Computed values

Compound, Case, Functional, Remark, Result
TiN(001)/monoclinic ZrO2(010)/TiN(001) capacitor with excess oxygen (5.5 atoms/nm²), added O atom (bonded to 1 Ti at 1.75 Å and 2 Zr at 2.30 to 2.38 Å; 2.5 Å into the monoclinic ZrO2(010) from the electrode's outer plane) at interstitial O (2.5 Å into the monoclinic ZrO2(010) from the electrode's outer plane) in a stack, PBEsol ΔSCF on r2SCAN geometries, atoms' shifts narrowly missed their lab check; one small model of the interface; includes a wider rearrangement of the stack; atoms move off their sites; the oxide's binding energies are probably too high, "O 1s CEBE (zero at E_F, scale calibrated to one measured line) 529.83 eV"
hydroxylated β-Ga2O3(010) surface with 5.8 terminal and 5.8 bridging OH groups per nm², "O atom (in C5H7O2; bonded to C, and to Ga of the surface; accepting an H bond from O) of reacted acetylacetone (enol) (split into C5H7O2 (on Ga) and H (on O)), coverage 0.73 per nm²", r2SCAN ΔSCF on r2SCAN+rVV10 geometries, "its lab check passed, but had no case like this; other products may be lower", "O 1s binding energy (referenced to the vacuum level of the adsorbate-free surface, calibrated to one measured line) 536.61 eV; O 1s relative binding energy (substrate line set to zero) 0.87 eV; initial-state contribution to the substrate-referenced oxygen 1s binding-energy shift 0.39 eV; O 1s core-level shift from the substrate line (final-state part only) 0.48 eV"
α-cristobalite SiO2(101) with 4.9 single silanols per nm², "O atom (in C6H13O3V; bonded to C and V) of the adsorbed product of the step O-VO(OiPr)2* + H → O-VO(OiPr)(OCMe2)* + H2 (earlier: VO(OiPr)3 binds at O-H and loses OiPr as iPrOH), coverage 0.61 per nm²", r2SCAN ΔSCF on r2SCAN+rVV10 geometries, "its lab check passed, but had no case like this; the product may have lower forms; less sure, as electrons probably drifted into a level that the hole pulls down", "O 1s binding energy (referenced to the vacuum level of the adsorbate-free surface, calibrated to one measured line) 538.19 eV; O 1s relative binding energy (substrate line set to zero) 0.22 eV; O 1s core-level shift from the substrate line (final-state part only) -0.66 eV"
hydroxylated m-HfO2(-111) slab with 2.3 singly coordinated and 2.3 bridge-bonded OH groups per nm² of surface, "surface O atom (bonded to H and Hf, and to Mo of the adsorbate; accepting an H bond from O; 0.1 Å above the adsorbate-free surface's top heavy atom) beside intact adsorbed Mo(NtBu)2(NMe2)2, coverage 0.57 per nm²", r2SCAN ΔSCF on r2SCAN+rVV10 geometries, "its lab check passed, but had no case like this", "O 1s binding energy (referenced to the vacuum level of the adsorbate-free surface, calibrated to one measured line) 536.36 eV; O 1s relative binding energy (substrate line set to zero) 1.15 eV; initial-state contribution to the substrate-referenced oxygen 1s binding-energy shift 0.31 eV; O 1s core-level shift from the substrate line (final-state part only) 0.84 eV"
fluorinated bixbyite Y2O3(111) surface (3.1 bridging F/nm²), "surface O atom (bonded to H and 3 Y; 0.5 Å below the adsorbate-free surface's top heavy atom) beside reacted acetic acid (split into C2H3O2 (on Y) and H (on O)), coverage 0.52 per nm²", PBEsol ΔSCF on r2SCAN+rVV10 geometries, "its lab check passed, but had no case like this; other products may be lower", "O 1s binding energy (referenced to the vacuum level of the adsorbate-free surface, calibrated to one measured line) 536.70 eV; O 1s relative binding energy (substrate line set to zero) 2.48 eV"
hydroxylated hexagonal La2O3(0001) (10.0 OH/nm²), "surface O atom (bonded to 2 La, and to Zr of the adsorbate; 0.3 Å below the adsorbate-free surface's top heavy atom) beside the adsorbed product of the step O-H* + Zr(NMe2)4 → O-Zr(NMe2)3* + HNMe2, coverage 0.83 per nm²", PBEsol ΔSCF on r2SCAN+rVV10 geometries, "its lab check passed, but had no case like this; one of several forms of this termination; the surface is metastable, as it has a lower form; the product may have lower forms; a little less sure, as it converged slowly", "O 1s binding energy (referenced to the vacuum level of the adsorbate-free surface, calibrated to one measured line) 532.52 eV"
bare (101) surface of anatase TiO2, "O atom (bonded to C, and to Ti of the surface; accepting an H bond from O) of intact adsorbed acetylacetone (enol), coverage 0.86 per nm²", r2SCAN ΔSCF on r2SCAN+rVV10 geometries, -, "O 1s binding energy (referenced to the vacuum level of the adsorbate-free surface, calibrated to one measured line) 537.70 eV; O 1s relative binding energy (substrate line set to zero) 2.12 eV; initial-state contribution to the substrate-referenced oxygen 1s binding-energy shift 0.85 eV; O 1s core-level shift from the substrate line (final-state part only) 1.27 eV"
OH-terminated m-ZrO2(-111) (4.5 bridging OH nm⁻²), "surface O atom (bonded to H and Zr, and to Hf of the adsorbate; 0.9 Å above the adsorbate-free surface's top heavy atom) beside intact adsorbed HfBr4, coverage 0.75 per nm²", HSE06 ΔSCF on r2SCAN+rVV10 geometries, "its lab check passed, but had no case like this; a bond of the surface opens", "O 1s binding energy (referenced to the vacuum level of the adsorbate-free surface, calibrated to one measured line) 536.51 eV; O 1s relative binding energy (substrate line set to zero) 1.88 eV"
clean C54-TiSi2(001) slab, "O atom (bonded to C and Si, and to Ti of the surface; one of 2 alike) of intact adsorbed Si(OEt)4, coverage 0.64 per nm²", r2SCAN ΔSCF on r2SCAN+rVV10 geometries, "its lab check passed, but had no case like this; the thin slab distorts; the surface is metastable, as it has a lower form", "binding energy of the O 1s photoemission line (zero at the Fermi level, calibrated using one measured line) 531.74 eV"
o-phase Hf0.5Zr0.5O2 with W(001) top and bottom electrodes and 6.0 added O per nm², O atom (bonded to 2 W at 2.03 to 2.45 Å and 2 Hf at 2.12 to 2.35 Å; 2.4 Å from the defect's centre; 1.7 Å into the orthorhombic Hf0.5Zr0.5O2 from the electrode's outer plane that the polarization points away from) at interstitial H (0.9 Å outside the electrode's outer plane that the polarization points away from) in a stack, LAK ΔSCF on r2SCAN geometries, "atoms' shifts narrowly missed their lab check; one small model of the interface; the stack has a lower, rebuilt form; the oxide's binding energies are probably too high", "O 1s CEBE (zero at E_F, scale calibrated to one measured line) 529.93 eV"
bare W(110), "O atom (bonded to C, and to 2 W of the surface; one of 2 alike) of intact adsorbed CoCp(CO)2, coverage 0.88 per nm²", RPBE ΔSCF on r2SCAN+rVV10 geometries, "its lab check passed, but had no case like this; at best metastable, as a reacted form is lower", "binding energy of the O 1s photoemission line (zero at the Fermi level, calibrated using one measured line) 531.33 eV"
clean Ir(111) surface, "O atom (in C10H9Co2O4; bonded to C; O-C 1.17 Å; one of 2 alike) of reacted dicobalt hexacarbonyl tert-butylacetylene (split into C10H9Co2O4 (on Ir), 2 × CO (on Ir) and H (on Ir)), coverage 0.63 per nm²", PBEsol ΔSCF on r2SCAN+rVV10 geometries, "its lab check passed, but had no case like this; other products may be lower", "binding energy of the O 1s photoemission line (zero at the Fermi level, calibrated using one measured line) 531.01 eV"
"Ge(100)-(2×1), with one OH and one H on each dimer, and every OH on the same side of the row", "surface O atom (bonded to H and Ge, and to Zr of the adsorbate; 0.1 Å above the adsorbate-free surface's top heavy atom) beside the adsorbed product of the step O-H* + ZrCl4 → O-ZrCl3* + HCl, coverage 0.78 per nm²", PBEsol ΔSCF on r2SCAN+rVV10 geometries, "its lab check passed, but had no case like this; the product may have lower forms", "O 1s binding energy (referenced to the vacuum level of the adsorbate-free surface, calibrated to one measured line) 536.88 eV"
amorphous InGaZnO4 bearing 6.9 OH groups per square nanometer, "O atom (in C4H13N2OSn; bonded to H and Sn; donating an H bond to O) of the adsorbed product of the step O-Sn(NMe2)3* + H2O → O-Sn(NMe2)2(OH)* + HNMe2 (earlier: Sn(NMe2)4 binds at O-H and loses NMe2 as HNMe2), coverage 0.86 per nm²", r2SCAN ΔSCF on r2SCAN+rVV10 geometries, "its lab check passed, but had no case like this; one small patch, and a learned potential made the glass; the surface is metastable, as it has a lower form; the product may have lower forms", "O 1s binding energy (referenced to the vacuum level of the adsorbate-free surface, calibrated to one measured line) 535.33 eV; O 1s relative binding energy (substrate line set to zero) 0.78 eV; initial-state contribution to the substrate-referenced oxygen 1s binding-energy shift -0.43 eV; O 1s core-level shift from the substrate line (final-state part only) 1.21 eV"
"Si0.5Ge0.5(100) passivated with OH on the Si end and H on the Ge end of every dimer, switching sides from one dimer to the next in the row", "surface O atom (bonded to H and Si, and to Al of the adsorbate; level with the adsorbate-free surface's top heavy atom) beside intact adsorbed AlCl3, coverage 0.82 per nm²", PBEsol ΔSCF on r2SCAN+rVV10 geometries, "its lab check passed, but had no case like this; one random arrangement of the alloy", "O 1s binding energy (referenced to the vacuum level of the adsorbate-free surface, calibrated to one measured line) 538.15 eV"
bare GaN(10-10), "O atom (in O4Ru; bonded to Ru, and to Ga of the surface) of reacted RuO4 (split into O3Ru (on Ga and N) and O (on Ga)), coverage 1.01 per nm²", r2SCAN ΔSCF on r2SCAN+rVV10 geometries, "its lab check passed, but had no case like this; other products may be lower; less sure, as electrons probably drifted into a level that the hole pulls down", "O 1s binding energy (referenced to the vacuum level of the adsorbate-free surface, calibrated to one measured line) 535.26 eV"
amorphous ZrO2 between Pt(111) electrodes, O atom (bonded to 3 Zr at 2.04 to 2.16 Å; 4.5 Å into the amorphous ZrO2 from the electrode's outer plane) in a stack, PBEsol ΔSCF on r2SCAN geometries, atoms' shifts narrowly missed their lab check; one small model of the interface; the oxide's binding energies are probably too high, "O 1s CEBE (zero at E_F, scale calibrated to one measured line) 529.46 eV"
Ru(0001) surface with a 1/4 ML p(2×2) oxygen adlayer in hcp hollow sites, "surface O atom (bonded to Ru, and to Si of the adsorbate; 0.7 Å above the adsorbate-free surface's top heavy atom) beside intact adsorbed SiH2(NMe2)2, coverage 0.99 per nm²", r2SCAN ΔSCF on r2SCAN+rVV10 geometries, "its lab check passed, but had no case like this; at best metastable, as a reacted form is lower; a bond of the surface opens", "binding energy of the O 1s photoemission line (zero at the Fermi level, calibrated using one measured line) 529.24 eV"
TiN(111)/orthorhombic Hf0.5Zr0.5O2/TiN(111) stack, O atom (bonded to 1 Zr at 2.02 Å and 3 Ti at 2.07 to 2.12 Å; 2.9 Å from the defect's centre; 1.1 Å outside the electrode's outer plane that the polarization points towards) at Cl on O's site (1.6 Å into the orthorhombic Hf0.5Zr0.5O2 from the electrode's outer plane that the polarization points towards) in a stack, PBEsol ΔSCF on r2SCAN geometries, atoms' shifts narrowly missed their lab check; one small model of the interface; includes a wider rearrangement of the stack; atoms move off their sites; the stack's own moments are left out; the oxide's binding energies are probably too high, "O 1s CEBE (zero at E_F, scale calibrated to one measured line) 531.36 eV"
rutile SnO2(110) hydroxylated to 4.7 terminal OH and 4.7 bridging OH per nm², "surface O atom (bonded to H and Sn, and to Ga of the adsorbate; donating an H bond to O; 0.1 Å above the adsorbate-free surface's top heavy atom) beside the adsorbed product of the step O-GaMe2* + H2O → O-GaMe(OH)* + CH4 (earlier: GaMe3 binds at O-H and loses Me as CH4), coverage 0.78 per nm²", r2SCAN ΔSCF on r2SCAN+rVV10 geometries, "its lab check passed, but had no case like this; the product may have lower forms", "O 1s binding energy (referenced to the vacuum level of the adsorbate-free surface, calibrated to one measured line) 537.50 eV; O 1s relative binding energy (substrate line set to zero) 1.50 eV; initial-state contribution to the substrate-referenced oxygen 1s binding-energy shift 0.50 eV; O 1s core-level shift from the substrate line (final-state part only) 1.00 eV"
bare bixbyite In2O3(111), "surface O atom (bonded to H and 3 In; 0.1 Å above the adsorbate-free surface's top heavy atom) beside reacted HF (split into F (on In) and H (on O)), coverage 0.56 per nm²", HSE06 ΔSCF on r2SCAN+rVV10 geometries, "its lab check passed, but had no case like this; other products may be lower", "O 1s binding energy (referenced to the vacuum level of the adsorbate-free surface, calibrated to one measured line) 537.06 eV; O 1s relative binding energy (substrate line set to zero) 2.16 eV"
hydroxylated alpha-phase Al2O3 (0001) with 15.3 × 10¹⁴ bridging OH groups per cm², "surface O atom (bonded to 2 Al, and to Sb of the adsorbate; accepting an H bond from O; level with the adsorbate-free surface's top heavy atom) beside the adsorbed product of the step O-H* + Sb(OEt)3 → O-Sb(OEt)2* + EtOH, coverage 0.73 per nm²", HSE06 ΔSCF on r2SCAN+rVV10 geometries, "its lab check passed, but had no case like this; the product may have lower forms; less sure, as electrons probably drifted into a level that the hole pulls down", "O 1s binding energy (referenced to the vacuum level of the adsorbate-free surface, calibrated to one measured line) 534.38 eV; O 1s relative binding energy (substrate line set to zero) 0.22 eV"
amorphous Ta2O5 with 4.7 OH per nm², "surface O atom (bonded to Ta, and to Hf of the adsorbate; 1.0 Å below the adsorbate-free surface's top heavy atom) beside the adsorbed product of the step O-H* + O-Hf(NMe2)3* → (O)2Hf(NMe2)2* + HNMe2 (earlier: Hf(NMe2)4 binds at O-H and loses NMe2 as HNMe2), coverage 0.79 per nm²", HSE06 ΔSCF on r2SCAN+rVV10 geometries, "its lab check passed, but had no case like this; one small patch, and a learned potential made the glass; the surface is metastable, as it has a lower form; the product may have lower forms", "O 1s binding energy (referenced to the vacuum level of the adsorbate-free surface, calibrated to one measured line) 534.62 eV; O 1s relative binding energy (substrate line set to zero) -0.69 eV"
hydroxylated (0001) surface of wurtzite ZnO with 5.6 bridging OH groups per nm², "O atom (in HOZn; bonded to H and Zn, and to Zn of the surface) of the adsorbed product of the step O-ZnMe* + H2O → O-Zn(OH)* + CH4 (earlier: ZnMe2 binds at O-H and loses Me as CH4), coverage 0.92 per nm²", r2SCAN ΔSCF on r2SCAN+rVV10 geometries, "its lab check passed, but had no case like this; the slab has an unscreened polarization field; the slab's own field lowers the top's lines by roughly 0.2 eV against the substrate's; the product may have lower forms", "O 1s binding energy (referenced to the vacuum level of the adsorbate-free surface, calibrated to one measured line) 534.71 eV; O 1s relative binding energy (substrate line set to zero) 1.43 eV; initial-state contribution to the substrate-referenced oxygen 1s binding-energy shift 0.34 eV"
F-covered AlN(0001) (3 F per 4 topmost Al), "O atom (bonded to 2 H, and to Al of the surface; donating 2 H bonds to F) of intact adsorbed H2O, coverage 1.00 per nm²", r2SCAN ΔSCF on r2SCAN+rVV10 geometries, "its lab check passed, but had no case like this; the slab has an unscreened polarization field; the slab's own field lowers the top's lines by roughly 0.55 eV against the substrate's; a bond of the surface opens", "O 1s binding energy (referenced to the vacuum level of the adsorbate-free surface, calibrated to one measured line) 540.54 eV"
clean Cu(111) surface, "O atom (in H3OSi; bonded to H and Si) of reacted SiH3(OH) (split into H3OSi (on Cu) and H (on Cu)), coverage 1.14 per nm²", RPBE ΔSCF on r2SCAN+rVV10 geometries, "its lab check passed, but had no case like this; other products may be lower", "binding energy of the O 1s photoemission line (zero at the Fermi level, calibrated using one measured line) 531.41 eV"